| compound | system | theory | remark | log10 k_fwd (k_fwd in s⁻¹, adsorbed reactant) at 400 °C |
|---|---|---|---|---|
| amorphous Al2O3 with 7.2 OH per 100 Å² of surface | reaction [C5HF6O2]* + MoO2Cl2 → Cl* + [C5HF6O2]MoO2Cl at a full inhibitor layer of hexafluoroacetylacetone (enol) (bound by Hhfac + OH* → C5HO2F6* + H2O; 2.7 per nm²), less one molecule per cell,, in-plane cell area 1.11 nm², pressure of the gas 10 Pa | transition-state theory on HSE06-D3(BJ)//r2SCAN+rVV10 | not checked against measurements; from a constrained structure, not a true saddle; one patch of a glass that a learned potential made; the constraint may raise the top; the products lie above the transition state; the slab has a lower form; with estimated vibrations | 2.7 |